AuKRbSb (space group P2₁/m), V_K⁰ defect, 32-site supercell, all Δμ = 0 relative to the elemental phases | r2SCAN+D4 | defect formation enthalpy ΔHf: 1.7 eV
Ti6Ni7 (space group R-3m), neutral Ni vacancy (6-fold site), 52-atom cell, Ti-rich | PET-MAD-S 1.6 (machine-learned potential) | defect formation enthalpy ΔHf: 1.4 eV
Bi₂CaMn₂ (space group P3̄m1), V_Bi⁰ defect, 30-site supercell, all Δμ = 0 relative to the elemental phases | DFT-HSE06 (remark: doubtful: it includes the strain energy of another functional's geometry) | defect formation enthalpy ΔHf: 3.1 eV
Hf₃N₆NbSc₂ (space group C2/m) | DFT-HSE06 | density of states within about 0.4 eV of the Fermi energy: 0.206 states/eV per atom
Pd4AuSn (space group C2/m), (100) surface, 4.2 Å film | rev-vdW-DF2 | WF: 4.9 eV
GaAl3P2Sb2 (space group Cm) | SevenNet-l3i5+D3(BJ) (machine-learned potential) | bulk modulus B: 66 GPa
Mg2LaAu4Zn (space group R-3m), (10-10) surface, 6.5 Å film | MS-PBEl | WF: 3.4 eV
Co₇Si (space group Fm3̄m), Sb_Si defect, substituted fraction x = 1/4 | DFT-PBEsol | density of states within about 0.4 eV of the Fermi energy: 1.316 states/eV per atom | spin polarization near the Fermi level: -44.19 % | max. atomic spin moment ms: 1.594 Bohr magnetons
AlCrF₆ (space group R3̄), (112̄0) surface, 12.4 Å thick | DFT-r2SCAN | ionization energy: 8.4 eV
BiGeScTe₄ (space group I4̄m2) | vdW-DF3-opt1 (remark: doubtful: the cell and its end members may not have kept one structure) | ΔH_mix relative to GeSc₂Te₄ (I4̄m2) and GeBi₂Te₄ (I4̄m2): 25.72 meV/atom
Mg2Zn2S3Se (space group P4/mmm) | AM05 | formation energy from the elements: -0.9 eV atom⁻¹
BaCrO₄Sr (space group P2₁/m), (110) surface, 8.0 Å thick | r2SCAN+rVV10 | CBM depth below vacuum: 1.3 eV
Ti2WGe2 (space group P4/mbm), (100) surface, 13.2 Å film | DFT-HSE06 | calculated band gap: 0.0 eV
CsRb3Pd2Se4 (space group Cm) | vdW-DF-cx (remark: doubtful: it includes the strain energy of another functional's geometry) | ΔH_mix relative to Rb₂PdSe₂ (Immm) and Cs₂PdSe₂ (Immm): 3.954 meV/atom
Cl₃HMn (space group P1̄), two-dimensional structure, 1-layer slab | rVV10 (remark: not the ground state) | cleavage energy Ecl: 0.2 J/m^2
bixbyite diindium trioxide (space group Ia3̄), Y_In defect (site 2 of 2), substituted fraction x = 1/16 | DFT (LDA) (remark: doubtful: it includes the strain energy of another functional's geometry) | substitution energy E_sub: -4.7 eV
NbSi₈Ti₆Zr (space group P2/m) | HSEsol | density of states within about 0.4 eV of the Fermi energy: 0.434 states/eV per atom
Sn2GeZnO4 (space group Pm) | rVV10 | bulk modulus B: 27 GPa
BaI₂O₆ (space group C2/c), Cl_O defect (site 3 of 3), substituted fraction x = 1/24 | DFT-HSE06 | lattice parameter a: 12.79 Å | cell length b: 8.172 Å | unit-cell parameter c: 9.089 Å | ⟨dNN⟩ at the dopant site: 2.758 Å | relative variation of the volume per atom: 5.261 %
Ba₂Ga₃GeZn₄ (space group C222) | DFT-HSE06 | density of states within about 0.4 eV of the Fermi energy: 0.377 states/eV per atom
AgF₆KRu (space group P312), Agᵢ⁰ defect, 27-atom supercell | DFT-PBEsol | M_tot per cell: 5 Bohr magnetons | max. atomic spin moment ms: 1.071 Bohr magnetons
perovskite lanthanum titanium trioxide (space group Pnma), Br_O defect (4-fold site), substituted fraction x = 1/24 | DFT-PBEsol | substitution energy E_sub: 6.5 eV
Al₂AsB₂N₃ (space group Cm) | PET-OMAD-S (machine-learned potential) | formation energy from the elements: -0.6 eV atom⁻¹
ordered Sn₀.₃₇₅Ge₀.₆₂₅Se₀.₂₅Te₀.₇₅ (space group Cm) | DFT-r2SCAN | calculated width of the largest electronic gap close to EF: 0.315 eV | calculated highest occupied to lowest unoccupied eigenvalue gap: 0.315 eV
FePt₈, (100) surface slab, ~8 Å slab cut parallel to {110} of the cubic parent structure, with Cu occupying the outermost Pt sites | DFT-r2SCAN | density of states within about 0.2 eV of the Fermi energy: 0.566 states/eV per atom | spin polarization near the Fermi level: -13.26 % | max. atomic spin moment ms: 3.427 Bohr magnetons
Na₂O₄RbSb (space group I4̄2m), (100) surface, 14.9 Å thick | DFT-r2SCAN | ionization energy: 6.6 eV
Nb6FeSn2 (space group P31m), Cd substituting for Sn, 1 in 6 | WC | density of states within about 0.4 eV of the Fermi energy: 0.858 states/eV per atom
AlPtTa (space group F4̄3m) | DFT-HSE06 | calculated band gap: 1.2 eV
3R-copper(I) gallium oxide, (101̄0) surface, 5.1 Å thick | DFT-r2SCAN | γ_surf: 1.5 J/m^2
Ni₄Sb₄TiZr₂ (space group I4̄2m), Bi_Sb defect (site 1 of 2), substituted fraction x = 1/12 | SOGGA11-X | calculated width of the largest electronic gap close to EF: 1.789 eV | calculated highest occupied to lowest unoccupied eigenvalue gap: 1.789 eV
Cr₂PdTe₆, two-dimensional structure | DFT-r2SCAN (remark: doubtful: the moment doesn't fit the electron count, so bands are partly filled on this k-mesh) | max. atomic spin moment ms: 3.082 Bohr magnetons
Nb₂Se₄V (space group C2/m), (010) surface, 8.6 Å thick | DFT-r2SCAN (remark: not the ground state) | γ_surf: 1.0 J/m^2